Ag2 Al2 Ga1 in P-3m1, No. 164 by r²SCAN+D3(BJ) → mean atomic volume 17.6 Å³ per atom
Mg1 N1 Zr3 in Pmmm, No. 47, biaxially strained by -1.2% in the (100) plane by HSE06 → mean atomic volume 18.7 Å³ per atom
F1 O3 S1 Sb1 in P2<sub>1</sub>/m, No. 11 by evGW@r²SCAN → calculated E<sub>g</sub> (direct) 6.654 eV
Ga3 La1 Sc2 in P4/mmm, No. 123 by PET-OMAD-S (machine-learned potential) → Hill-averaged shear modulus G<sub>H</sub> 28.33 GPa, VRH Young's modulus 75.06 GPa, elastic stiffness c11 79.03 GPa, elastic stiffness c12 64.58 GPa, elastic stiffness c13 66.03 GPa, elastic stiffness c33 95.80 GPa
Na3 O6 Sc1 Y2 in C2/m, No. 12, in the unit cell of Y<sub>2</sub>ScCu<sub>3</sub>O<sub>6</sub> by HSE06 → calculated E<sub>g</sub> (direct) 3.652 eV
Cu1 S1 Sb1 in Pmn2<sub>1</sub>, No. 31 by PBEsol → bulk modulus B<sub>0</sub> 86 GPa
Cr1 N4 Ti3 in Pm-3m, No. 221 by r²SCAN (remark: doubtful: the cell and its end members may not have kept one structure) → energy of mixing ΔE<sub>mix</sub> (reference states: TiN and CrN, both in space group Fm-3m) -13.77 meV/atom
As4 Be1 Cd1 Sn2 in I-4, No. 82 by PBEsol → elastic stiffness c44 40.90 GPa, Hill-averaged Poisson ratio 0.279, aggregate compressional wave velocity V<sub>P</sub> 4.298 km s⁻¹, aggregate shear-wave velocity V<sub>S</sub> 2.378 km s⁻¹, Θ<sub>D</sub> (elastic) 270.7 K
HfTaN2 in P-3m1 by LDA → mean atomic volume 10.8 Å³ per atom
In1 Sb2 Sn1 in R-3m, No. 166 by RPA@r²SCAN → E<sub>form</sub> 0.00 eV/atom
SrZn2O3 in Immm, -4.5% biaxial strain in the (001) plane by LDA → calculated E<sub>g</sub> (direct) 1.910 eV
Ag4 Cu1 Pd1 in Pmmm, No. 47 by EAM (force field) → mean atomic volume 15.9 Å³ per atom
Ac1 Hg1 I1 O6 in P312, No. 149, biaxially strained by -3% in the (0001) plane by r²SCAN+D3(BJ) → softest optical mode frequency at q = 0 (negative if unstable) -61.77 cm⁻¹, mean high-frequency relative permittivity 3.775, direction-averaged n(0) 1.943, birefringence (n<sub>e</sub> − n<sub>o</sub>) -0.094
Ca2 F2 S1 in P-3m1, No. 164 by PBEsol → softest optical mode frequency at q = 0 (negative if unstable) 155.7 cm⁻¹, mean high-frequency relative permittivity 3.443, average lattice thermal conductivity at 300 K 6.580 W m-1 K-1, in-plane (⊥ c) lattice thermal conductivity at 300 K 6.100 W m-1 K-1, κ<sub>ph</sub> ∥ c at 300 K 7.538 W m-1 K-1, orientation-averaged phonon thermal conductivity at 300 K for isotopically pure material 6.642 W m-1 K-1
Ni3PdIn4 in Im-3m by PBEsol → E<sub>form</sub> -0.22 eV/atom
Al4 Ga1 P5 in I-4m2, No. 119, in the unit cell of GaAl<sub>4</sub>As<sub>5</sub> by HSEsol → calculated band-gap energy 2.35 eV
S3 Se1 V2 in Pm, No. 6 by HSE06 → magnetization M 0.34 Bohr magnetons per atom
In3 La1 Y2 in P4/mmm, No. 123 by HSE06 → electronic density of states near the Fermi level (within about 0.2 eV) 0.427 states/eV per atom, Hill-averaged shear modulus G<sub>H</sub> 28.90 GPa, VRH Young's modulus 74.27 GPa, elastic stiffness c11 73.92 GPa, elastic stiffness c12 47.97 GPa, elastic stiffness c13 49.76 GPa
C1 Hf2 Mo2 N2 in Imm2, No. 44 by PET-OMat-S (machine-learned potential) → softest optical mode frequency at q = 0 (negative if unstable) 101.1 cm⁻¹
As3 B2 In4 Sb3 in P3m1, No. 156 by PBEsol → Θ<sub>D</sub> (elastic) 178.8 K
F5 In1 Zr1 in Imm2, No. 44 by r²SCAN+SOC → mean atomic volume 21.4 Å³ per atom
TiMoSi in P-62m by PBEsol → bulk modulus B<sub>0</sub> 198 GPa
Au1 Cu2 Ir1 in R3m, No. 160, in the unit cell of NiAuCu<sub>2</sub> by PET-OMat-S (machine-learned potential) → softest optical mode frequency at q = 0 (negative if unstable) 65.74 cm⁻¹
Ba2 F1 In1 O3 in P4/nmm, No. 129 by r²SCAN → static ε<sub>r</sub> 20.2